Calculated properties

DFT-r2SCAN gives AuSn (space group P63/mmc) (NiAs-type structure, in shear on (10-10) along [-12-10], other stresses relaxed) (remark: past the first instability in r2SCAN) a lowest vibrational frequency of a small supercell strained 31.5% in shear (rigid translations removed, imaginary shown as negative) of -0.31 THz.